First-principles data

An O atom (bonded to Mo; accepting an H bond from O) of intact adsorbed MoOCl4 on hydroxylated monoclinic ZrO2(-111) surface (4.5 bridging OH/nm²) (adsorbed at an areal density of 0.75/nm²) was studied in r²SCAN ΔSCF on r²SCAN+rVV10 geometries (remark: not checked against measurements; a bond of the surface opens), where its ΔBE(O 1s) vs. O bonded to Mo in MoOCl4(g) equals -2.88 eV, its initial-state term of ΔE_B(O 1s) relative to O attached to Mo in MoOCl4 gas equals -1.40 eV and its final-state term of ΔBE(O 1s) vs. gas-phase MoOCl4 (reference O bonded to Mo) equals -1.48 eV. Within HSE06 ΔSCF, an O atom (bonded to 3 Si at 1.76 to 1.81 Å; 2.4 Å from the defect's centre; 0.3 Å into the Si from the interface) at interstitial H (charge +1; 0.1 Å into the amorphous SiO2 from the interface) in a stack of SiO2 on Si(110) (remark: atoms' shifts narrowly missed their lab check; one small model of the interface; atoms move off their sites; includes this model's interface dipole) is found to have an O 1s BE shift (reference: mean peak position inside the amorphous SiO2, defect absent) of 1.29 eV. Within PBEsol ΔSCF on r²SCAN+rVV10 geometries, an O atom (in C9H17N2O3Ti; bonded to C and O) of the adsorbed product of the step O-Ti(C5H5)(NMe2)2* + O3 → O-Ti(NMe2)2(C5H5O3)* (earlier: TiCp(NMe2)3 binds at O-H and loses NMe2 as HNMe2) on SiO2(101) (α-cristobalite, single SiOH: 4.9 nm⁻²) (adsorbed at an areal density of 0.61/nm²) (remark: not checked against measurements; the product may have lower forms; less sure, as electrons probably drifted into a level that the hole pulls down) is found to have an O 1s core-level shift (CLS) from O bonded to O in the free O3 molecule of -2.60 eV. An O atom (bonded to C, and to Cu of the surface; accepting an H bond from O) of intact adsorbed hexafluoroacetylacetone (enol) on pristine Cu(100) (adsorbed at an areal density of 0.99/nm²) was studied in RPBE ΔSCF on r²SCAN+rVV10 geometries (remark: not checked against measurements), where its core-level O 1s binding-energy shift (relative to O bonded to C in gaseous Hhfac, after adding the adsorbate-free surface's work function) equals -3.62 eV. An O atom (of a hydroxyl; neighbours Ga at 1.86 Å (which has 4 O), In at 2.19 Å (6 O); H at 0.995 Å; 1.0 Å from the defect) at interstitial H (charge +1; as a hydroxyl; nearest metals Ga at 2.5 Å, In at 2.7 Å, Zn at 2.8 Å, Ga at 3.1 Å and In at 3.1 Å) in a-InGaZnO (In:Ga:Zn = 3:2:1) was studied in r²SCAN ΔSCF (remark: a learned potential made the glass; includes a lasting rearrangement of the glass; without the cell's charged background, about 0.2 eV higher per unit of positive charge), where its O 1s BE shift vs. mean O BE of the defect-free film equals 2.08 eV. A defect pair of S substituting for O and Y substituting for Hf (S_O–Y_Hf) in monoclinic HfO2 (charge +1, on the O site with 3 Hf at 2.04 to 2.14 Å, atom: O with 1 S at 1.71 Å, 2 Hf at 2.12 to 2.52 Å and 1 Y at 2.23 Å, 1.7 Å from the defect) was studied in HSE06 ΔSCF on r²SCAN geometries (remark: such values missed their lab check), where its O 1s core-level shift relative to the same site in the perfect crystal equals 2.14 eV and its ΔE_B(O 1s) relative to the perfect-crystal O site average equals 1.88 eV. Within HSE06 ΔSCF on r²SCAN geometries, an O atom (of a hydroxyl; neighbours Ga at 1.90 Å (which has 4 O), In at 2.27 Å (6 O), In at 2.35 Å (6 O); H at 0.972 Å; 0.97 Å from the defect) at interstitial H (charge +1; as a hydroxyl; nearest metals Ga at 2.3 Å, In at 2.6 Å, Ga at 2.7 Å, In at 2.9 Å and In at 2.9 Å) in a-In-Ga-O (cation ratio In:Ga = 1:5) (remark: a learned potential made the glass; without the cell's charged background, about 0.2 eV higher per unit of positive charge) is found to have an O 1s BE shift vs. mean O BE of the defect-free film of 1.91 eV. A random atom in a-InGaZnO (In:Ga:Zn = 1:4:1) (defect-free) was studied in LAK ΔSCF on r²SCAN geometries (remark: not checked against measurements; a learned potential made the glass), where its XPS binding-energy shift of O 1s from the oxygen average in the defect-free film (highest value among 64 sites) equals 1.09 eV, its 1σ of the O 1s CLS (N = 64 sites) equals 0.44 eV, its ΔE_B(O 1s) averaged over the 12 sites with a first coordination shell of 2 Ga and 1 Zn, measured from the mean O value in the film without defects equals -0.02 eV, its mean O 1s core-level binding-energy shift over the 14 sites bonded to 3 Ga (relative to the O mean in the defect-free film) equals 0.07 eV, its ΔE_B(O 1s) averaged over the 3 sites with a first coordination shell of 3 Ga and 1 Zn, measured from the mean O value in the film without defects equals 0.20 eV and its ΔE_B(O 1s) averaged over the 15 sites with a first coordination shell of 1 In and 2 Ga, measured from the mean O value in the film without defects equals -0.10 eV. An O atom (neighbours In at 2.11 Å (which has 4 O), In at 2.16 Å (5 O), In at 2.30 Å (5 O), In at 2.42 Å (6 O)) in amorphous In-Ga-Zn oxide (In:Ga:Zn = 10:1:1) (defect-free, quenched sample 6) was studied in LAK ΔSCF on r²SCAN geometries (remark: not checked against measurements; a learned potential made the glass), where its O 1s BE shift vs. mean O BE of the defect-free film equals 0.43 eV. An O atom (bonded to 1 Si at 1.59 Å and 1 La at 2.25 Å with an angle of 143°; 3.7 Å from the defect's centre; 0.6 Å into the amorphous SiO2 from the SiO2/HfO2 interface nearest the channel's upper face) at an O vacancy with added H (charge +1; at the SiO2/HfO2 interface nearest the channel's upper face) in a stack of La-doped HfO2/SiO2/Si(001) was studied in r²SCAN ΔSCF on HSE06 geometries (remark: atoms' shifts narrowly missed their lab check; one small model of the interface; includes a wider rearrangement of the stack; atoms move off their sites), where its ΔBE of O 1s (reference: mean line inside the a-SiO2 on top of the channel, defect absent) equals -1.97 eV. An O atom (neighbours Zn at 1.99 Å (which has 4 O), Zn at 2.05 Å (4 O), Zn at 2.06 Å (4 O), In at 2.26 Å (5 O)) in amorphous In-Zn oxide (In:Zn = 1:1) (defect-free, quenched sample 6) was studied in r²SCAN ΔSCF (remark: not checked against measurements; a learned potential made the glass), where its O 1s BE shift vs. mean O BE of the defect-free film equals -0.01 eV. An O atom (neighbours Ga at 1.81 Å (which has 4 O), Ga at 1.86 Å (4 O), In at 2.12 Å (6 O); 2.06 Å from the defect) at an O vacancy (charge +2; the missing O was bonded to 1 In and 2 Ga; nearest metals Ga at 2.3 Å, Ga at 2.4 Å, In at 2.6 Å, Zn at 2.8 Å and Ga at 3.1 Å) in a-InGaZnO (In:Ga:Zn = 2:3:1) was studied in r²SCAN ΔSCF (remark: not checked against measurements; a learned potential made the glass; includes a lasting rearrangement of the glass; without the cell's charged background, about 0.2 eV higher per unit of positive charge), where its O 1s BE shift vs. mean O BE of the defect-free film equals 0.57 eV. Within LAK ΔSCF on r²SCAN geometries, an O atom (neighbours Ga at 1.83 Å (which has 4 O), Ga at 1.89 Å (5 O), Ga at 2.01 Å (6 O)) in amorphous Ga2O3 (defect-free, quenched sample 6) (remark: not checked against measurements; a learned potential made the glass) is found to have an O 1s BE shift vs. mean O BE of the defect-free film of -0.04 eV. An O atom (bonded to H and C, and to 2 La of the surface) of intact adsorbed HCOOH on bare hexagonal La2O3(0001) (coverage 0.83 per nm²) was studied in r²SCAN ΔSCF on r²SCAN+rVV10 geometries (remark: not checked against measurements; at best metastable, as a reacted form is lower; a bond of the surface opens; a little less sure, as it converged slowly), where its O 1s binding energy shift relative to O bonded to H and C in gas-phase HCOOH equals -3.76 eV and its final-state screening contribution to the O 1s XPS shift with respect to O bonded to H and C in gas-phase HCOOH equals -2.33 eV. An O atom (bonded to 3 Hf at 2.02 to 2.23 Å; 0.6 Å from the defect's centre; 3.7 Å into the amorphous HfO2 from the interface) at an O vacancy (charge +2; 3.7 Å into the amorphous HfO2 from the interface) in a stack of a-HfO2/a-InGaZn4O7 stack was studied in PBEsol ΔSCF on HSE06 geometries (remark: atoms' shifts narrowly missed their lab check; one small model of the interface; includes a wider rearrangement of the stack; atoms move off their sites; the defect has rebonded away from its first site), where its O 1s BE shift (reference: mean peak position inside the amorphous HfO2, defect absent) equals 0.57 eV, its O 1s initial-state shift with respect to the average binding energy in the interior of the amorphous HfO2 without the defect equals 0.56 eV and its final-state term in ΔE_B(O 1s), taking the interior mean of the defect-free amorphous HfO2 as zero equals 0.01 eV. Within PBEsol ΔSCF on HSE06 geometries, an O atom (bonded to 3 Al at 1.70 to 1.95 Å; 3.8 Å from the defect's centre; 2.8 Å into the amorphous Al2O3 from the interface) at interstitial H (charge -1; 0.9 Å into the Si from the interface) in a stack of Al2O3 on Si(001) (remark: atoms' shifts narrowly missed their lab check; one small model of the interface) is found to have a ΔBE (O 1s, same atom, with defect minus without) of 1.02 eV, an O 1s chemical shift due to initial-state effects, relative to the same atom in the defect-free system of 0.80 eV and a final-state contribution to the O 1s core-level shift relative to the same atom without the defect of 0.22 eV. An O atom (bonded to 4 Ga at 1.87 to 2.09 Å; 3.3 Å into the β-Ga2O3 from the interface) in a stack of non-crystalline SiO2 on the (001) plane of beta-phase Ga2O3 was studied in PBEsol ΔSCF on HSE06 geometries (remark: atoms' shifts narrowly missed their lab check; one small model of the interface), where its ΔE_B(O 1s) relative to the average inside β-Ga2O3 equals 0.36 eV, its initial-state part of the O 1s shift (relative to the mean line inside the β-Ga2O3) equals 0.34 eV and its final-state (screening) part of the O 1s shift (relative to the mean line inside the β-Ga2O3) equals 0.02 eV. An O atom (neighbours Ga at 1.86 Å (which has 4 O), Ga at 1.90 Å (3 O), Zn at 1.99 Å (4 O); 3.15 Å from the defect) at an O vacancy with one H 2.6 Å away (charge -1; as H on metal; the missing O was bonded to 1 In, 1 Ga and 2 Zn; the metals nearest to the vacant site are Ga at 1.6 Å, In at 1.7 Å, Zn at 2.2 Å, Zn at 2.3 Å and Zn at 3.6 Å) in amorphous In-Ga-Zn oxide (In:Ga:Zn = 2:1:1) was studied in HSE06 ΔSCF on r²SCAN geometries (remark: not checked against measurements; a learned potential made the glass; metals trap two of the electrons, and in HSE06 such forms are almost never as stable as charge +1; without the cell's charged background, about 0.2 eV higher per unit of positive charge), where its O 1s BE shift vs. mean O BE of the defect-free film equals 0.25 eV. An O atom (in a molecule with no bond to the surface; bonded to C and Ir; one of 6 alike) of intact adsorbed Ir(acac)3 on hydroxylated α-Al2O3(0001) slab carrying 15.3 bridging OH groups per square nanometer of surface (adsorbed at an areal density of 0.73/nm²) was studied in PBEsol ΔSCF on r²SCAN+rVV10 geometries (remark: not checked against measurements), where its core-level O 1s binding-energy shift (relative to O bonded to C and Ir in gaseous Ir(acac)3) equals -0.49 eV. Within r²SCAN ΔSCF on r²SCAN+rVV10 geometries, an O atom (bonded to 2 O) of intact adsorbed O3 on bare Si0.5Ge0.5(100), with buckled dimers (p(2×2)) (coverage 0.82 per nm²) (remark: not checked against measurements; one random arrangement of the alloy; at best metastable, as a reacted form is lower; less sure, as electrons probably drifted into a level that the hole pulls down) is found to have an O 1s core-level shift relative to O bonded to 2 O in gas-phase O3 of -9.44 eV and an O 1s CLS, final-state (screening) term, relative to O bonded to 2 O in gaseous O3 of -4.48 eV. Within r²SCAN ΔSCF, an O atom (neighbours Ga at 1.81 Å (which has 4 O), Zn at 1.90 Å (4 O), Zn at 1.99 Å (4 O)) in a-Ga-Zn-O (cation ratio Ga:Zn = 1:1) (non-defective cell, melt-quench realization 6) (remark: not checked against measurements; a learned potential made the glass) is found to have an O 1s BE shift vs. mean O BE of the defect-free film of -0.13 eV. An O atom (bonded to H and C, and to Y of the surface) of intact adsorbed HCOOH on bare bixbyite Y2O3(111) (coverage 0.52 per nm²) was studied in PBEsol ΔSCF on r²SCAN+rVV10 geometries (remark: not checked against measurements; at best metastable, as a reacted form is lower), where its O 1s binding energy shift relative to O bonded to H and C in gas-phase HCOOH equals -3.33 eV. An O atom (neighbours Zn at 1.98 Å (which has 4 O), In at 2.11 Å (5 O), In at 2.22 Å (6 O), In at 2.26 Å (4 O); 2.67 Å from the defect) at an O vacancy holding one H (charge +1; as H on metal; the missing O was bonded to 4 In; nearest metals In at 2.0 Å, In at 2.4 Å, In at 2.4 Å, In at 2.9 Å and In at 3.4 Å) in a-In-Zn-O (cation ratio In:Zn = 5:1) was studied in r²SCAN ΔSCF (remark: not checked against measurements; a learned potential made the glass; without the cell's charged background, about 0.2 eV higher per unit of positive charge), where its O 1s BE shift vs. mean O BE of the defect-free film equals 0.67 eV. An O atom (bonded to H and C, and to In of the surface; donating an H bond to O) of intact adsorbed HCOOH on hydroxylated bixbyite In2O3(111), with 3.4 bridging OH per nm² (coverage 0.56 per nm²) was studied in HSE06 ΔSCF on r²SCAN+rVV10 geometries (remark: not checked against measurements; at best metastable, as a reacted form is lower), where its O 1s binding energy shift relative to O bonded to H and C in gas-phase HCOOH equals -4.30 eV. Within r²SCAN ΔSCF, an O atom (neighbours Ga at 1.85 Å (which has 4 O), In at 2.15 Å (5 O), In at 2.22 Å (6 O), In at 2.23 Å (5 O); 1.47 Å from the defect) at an O vacancy (charge +2; the missing O was bonded to 3 In and 1 Ga; nearest metals In at 2.0 Å, In at 2.1 Å, Ga at 2.3 Å, In at 2.5 Å and Ga at 3.3 Å) in a-In-Ga-O (cation ratio In:Ga = 1:1) (remark: not checked against measurements; a learned potential made the glass; without the cell's charged background, about 0.2 eV higher per unit of positive charge) is found to have an O 1s BE shift vs. mean O BE of the defect-free film of 0.54 eV. An O atom (bonded to Mo; accepting an H bond from N; one of 2 alike) of intact adsorbed MoO2Cl2 on (10-10) surface of AlN with one NH2 group bound to each outermost aluminum atom and one hydrogen atom to each outermost nitrogen atom (adsorbed at an areal density of 1.08/nm²) was studied in PBEsol ΔSCF on r²SCAN+rVV10 geometries (remark: not checked against measurements; less sure, as electrons probably drifted into a level that the hole pulls down), where its ΔBE(O 1s) vs. O bonded to Mo in MoO2Cl2(g) equals -3.69 eV. Within HSE06 ΔSCF, an O atom (bonded to 1 B at 1.35 Å and 1 Si at 1.60 Å with an angle of 151°; bonded to the added B; 4.2 Å into the amorphous SiO2 from the interface) at a Si dangling bond (backed by three O) with B in place of the Si (charge 0; 4.1 Å into the amorphous SiO2 from the interface) in a stack of SiO2/Si0.75Ge0.25(110) strained to Si (remark: atoms' shifts narrowly missed their lab check; one small model of the interface) is found to have a ΔBE (O 1s, same atom, with defect minus without) of 0.26 eV. An O atom (neighbours In at 2.12 Å (which has 5 O), In at 2.12 Å (6 O), In at 2.18 Å (5 O); 2.54 Å from the defect) at an O vacancy holding one H (charge +1; as H on metal; the missing O was bonded to 3 In and 1 Ga; nearest metals Ga at 2.0 Å, In at 2.1 Å, In at 2.2 Å, In at 2.4 Å and In at 3.6 Å) in a-In-Ga-O (cation ratio In:Ga = 3:1) was studied in LAK ΔSCF on r²SCAN geometries (remark: not checked against measurements; a learned potential made the glass; without the cell's charged background, about 0.2 eV higher per unit of positive charge), where its O 1s BE shift vs. mean O BE of the defect-free film equals -0.18 eV. An O atom (bonded to 1 Si at 1.62 Å and 1 Al at 1.69 Å with an angle of 133°; bonded to the added Al; 0.1 Å into the amorphous SiO2 from the Si0.75Ge0.25/SiO2 interface at the channel's lower face) at a Si dangling bond (backed by two Ge and one O) with Al in place of the Si (charge 0; 0.7 Å into the Si0.75Ge0.25 from the Si0.75Ge0.25/SiO2 interface at the channel's lower face) in a stack of HfO2/SiO2/Si0.75Ge0.25(001) (channel strained to Si) was studied in r²SCAN ΔSCF on HSE06 geometries (remark: atoms' shifts narrowly missed their lab check; one small model of the interface; the alloy is an ordered stand-in), where its ΔBE of O 1s (reference: mean line inside the a-SiO2 on top of the channel, defect absent) equals -1.78 eV. An O atom (neighbours Ga at 1.94 Å (which has 5 O), In at 2.20 Å (6 O), In at 2.22 Å (5 O), In at 2.46 Å (5 O); 1.55 Å from the defect) at an O vacancy (charge 0; the missing O was bonded to 2 In and 1 Ga; nearest metals Ga at 1.6 Å, In at 1.7 Å, In at 2.7 Å, In at 2.9 Å and Ga at 3.4 Å) in a-In-Ga-O (cation ratio In:Ga = 1:2) was studied in LAK ΔSCF on r²SCAN geometries (remark: not checked against measurements; a learned potential made the glass), where its O 1s BE shift vs. mean O BE of the defect-free film equals -0.52 eV. Within r²SCAN ΔSCF on HSE06 geometries, an O atom (bonded to 2 Al at 1.78 to 1.81 Å and 1 In at 2.15 Å; 4.8 Å from the defect's centre; 1.2 Å into the amorphous Al2O3 from the interface) at an In dangling bond (backed by two P and one O) (charge +1; 0.9 Å into the InP from the interface) in a stack of In-terminated InP(001)/Al2O3 heterostructure (remark: atoms' shifts narrowly missed their lab check; one small model of the interface; includes a wider rearrangement of the stack) is found to have a ΔBE (O 1s, same atom, with defect minus without) of 0.70 eV. An O atom (bonded to 1 H at 0.96 Å and 1 Si at 1.61 Å with an angle of 117°; bonded to the added H; 1.8 Å into the amorphous SiO2 from the interface) at interstitial H (charge +1; 2.3 Å into the amorphous SiO2 from the interface) in a stack of a-Al2O3/a-SiO2 stack was studied in r²SCAN ΔSCF on HSE06 geometries (remark: atoms' shifts narrowly missed their lab check; one small model of the interface; includes a wider rearrangement of the stack), where its ΔBE (O 1s, same atom, with defect minus without) equals 0.74 eV.